First-principles data

| Crystal | System | Method | Remark | Result |
|---|---|---|---|---|
| bare TiN(100) surface | surface Ti atom (bonded to 5 N, and to N of the adsorbate; 0.1 Å below the adsorbate-free surface's top heavy atom) beside intact adsorbed NH3, coverage 0.86 per nm² | RPBE ΔSCF on r²SCAN+rVV10 geometries | its lab check passed, but had no case like this | Ti 2p3/2 chemical shift referenced to the substrate's own Ti 2p3/2 line 0.12 eV |
| bare C54-TiSi2(001) | surface Ti atom (bonded to 8 Si, and to F of the adsorbate; 0.1 Å above the adsorbate-free surface's top heavy atom) beside adsorbed atomic F, coverage 0.64 per nm² | r²SCAN ΔSCF on r²SCAN+rVV10 geometries | its lab check passed, but had no case like this; the thin slab distorts; the surface is metastable, as it has a lower form | Ti 2p3/2 chemical shift referenced to the substrate's own Ti 2p3/2 line 1.15 eV; initial-state part of BE(Ti 2p3/2) − BE(substrate Ti 2p3/2) 1.38 eV; core-hole screening contribution to the Ti 2p3/2 BE shift relative to the substrate signal -0.23 eV |
| bare Ru(0001) | Ti atom (in Cl2Ti; bonded to 2 Cl, and to 4 Ru of the surface) of the adsorbed product of the step TiCl3* → TiCl2* + Cl* (earlier: TiCl4 dissociates at its bond to Cl), coverage 0.99 per nm² | RPBE ΔSCF on r²SCAN+rVV10 geometries | not checked against measurements; the product may have lower forms; less sure for a transition metal in a compound | ΔE_B(Ti 2p3/2) relative to Ti bound to 4 Cl in TiCl4(g), with the adsorbate-free work function φ added to the Fermi-referenced E_B -5.49 eV |
| clean anatase-TiO2(001) slab | surface Ti atom (bonded to 5 O; 0.6 Å below the surface's top heavy atom; one of 9 alike) | HSE06 ΔSCF on r²SCAN+rVV10 geometries | the real surface's full reconstruction is left out; the substrate's Ti line converged slowly; less sure, as electrons probably drifted into a level that the hole pulls down; less sure for a transition metal in a compound | Ti 2p3/2 chemical shift referenced to the substrate's own Ti 2p3/2 line -0.47 eV |